According to DD-r²SCANH with spin-orbit coupling, monoclinic Rb$_3$MnGa$_2$O$_{10}$H$_4$ [#3] has a difference between the lowest direct and fundamental band gaps (E$_{dir}$ − E$_g$) in DD-r2SCANH of 0.00 eV.
According to DD-r²SCANH with spin-orbit coupling, orthorhombic Y$_2$O$_3$ [#70] has a difference between the lowest direct and fundamental band gaps (E$_{dir}$ − E$_g$) in DD-r2SCANH of 0.23 eV.
According to DD-r²SCANH with spin-orbit coupling, tetragonal BaC$_2$ [#119] has a difference between the lowest direct and fundamental band gaps (E$_{dir}$ − E$_g$) in DD-r2SCANH of 0.05 eV.
At the DD-r²SCANH with spin-orbit coupling level, BaCu2S2 [Pnma] shows a difference between the lowest direct and fundamental band gaps (E$_{dir}$ − E$_g$) in DD-r2SCANH of 0.00 eV.
According to DD-r²SCANH with spin-orbit coupling, BaScInTe4 [I-4] has a difference between the lowest direct and fundamental band gaps (E$_{dir}$ − E$_g$) in DD-r2SCANH of 0.47 eV.
At the DD-r²SCANH with spin-orbit coupling level, tetragonal Al$_2$ZnS$_4$ [#82] shows a difference between the lowest direct and fundamental band gaps (E$_{dir}$ − E$_g$) in DD-r2SCANH of 0.03 eV.
At the DD-r²SCANH with spin-orbit coupling level, spinel Al$_2$ZnSe$_4$ shows a difference between the lowest direct and fundamental band gaps (E$_{dir}$ − E$_g$) in DD-r2SCANH of 0.00 eV.
According to DD-r²SCANH with spin-orbit coupling, Na4CdOF4 [I4/mmm] has a difference between the lowest direct and fundamental band gaps (E$_{dir}$ − E$_g$) in DD-r2SCANH of 2.10 eV.
At the DD-r²SCANH with spin-orbit coupling level, monoclinic PaInO$_4$ [#15] shows a difference between the lowest direct and fundamental band gaps (E$_{dir}$ − E$_g$) in DD-r2SCANH of 0.05 eV.
According to DD-r²SCANH with spin-orbit coupling, orthorhombic NbMg$_2$N$_3$ [#63] has a difference between the lowest direct and fundamental band gaps (E$_{dir}$ − E$_g$) in DD-r2SCANH of 0.14 eV.
At the DD-r²SCANH level, AlF3 [Pm-3m] shows a difference between the lowest direct and fundamental band gaps (E$_{dir}$ − E$_g$) in DD-r2SCANH of 0.79 eV.
According to DD-r²SCANH, triclinic VO$_2$F [#1] has a difference between the lowest direct and fundamental band gaps (E$_{dir}$ − E$_g$) in DD-r2SCANH of 0.00 eV.
At the DD-r²SCANH with spin-orbit coupling level, Rb10MoAs14O2S2I2 [P1] shows a difference between the lowest direct and fundamental band gaps (E$_{dir}$ − E$_g$) in DD-r2SCANH of 0.00 eV.
At the DD-r²SCANH with spin-orbit coupling level, tetragonal MgKSb [#129] shows a difference between the lowest direct and fundamental band gaps (E$_{dir}$ − E$_g$) in DD-r2SCANH of 0.01 eV.
At the DD-r²SCANH with spin-orbit coupling level, LuThO3F [R-3m] shows a difference between the lowest direct and fundamental band gaps (E$_{dir}$ − E$_g$) in DD-r2SCANH of 0.09 eV.
At the DD-r²SCANH level, orthorhombic Al$_2$O$_3$ [#38] shows a difference between the lowest direct and fundamental band gaps (E$_{dir}$ − E$_g$) in DD-r2SCANH of 0.06 eV.
According to DD-r²SCANH with spin-orbit coupling, orthorhombic perovskite PbSrO$_3$ has a difference between the lowest direct and fundamental band gaps (E$_{dir}$ − E$_g$) in DD-r2SCANH of 0.00 eV.
At the DD-r²SCANH with spin-orbit coupling level, tetragonal WBaS$_4$ [#88] shows a difference between the lowest direct and fundamental band gaps (E$_{dir}$ − E$_g$) in DD-r2SCANH of 0.07 eV.
According to DD-r²SCANH, cubic Sc$_2$Mg$_3$Si$_3$O$_{12}$ [#230] has a difference between the lowest direct and fundamental band gaps (E$_{dir}$ − E$_g$) in DD-r2SCANH of 0.00 eV.
At the DD-r²SCANH with spin-orbit coupling level, monoclinic InLiI$_4$ [#14] shows a difference between the lowest direct and fundamental band gaps (E$_{dir}$ − E$_g$) in DD-r2SCANH of 0.00 eV.